compound; case; method; remark; quadrupole coupling C_Q of ¹¹⁵In [MHz]; field-gradient asymmetry η
InGaZnO4 quenched into the amorphous state at 270 K ps⁻¹; "In atom (bonded to 5 O; to 6 O without the defect; 2.37 Å from the defect) at an O vacancy (charge +2; the missing O was bonded to 2 In and 2 Zn; nearest metals In at 2.4 Å, Zn at 2.4 Å, In at 2.4 Å, Zn at 2.5 Å and Zn at 3.2 Å)"; DFT (r2SCAN); "such values missed their lab check, which had only other elements; a learned potential made the glass; the sign means little, as η is near 1"; -189; 1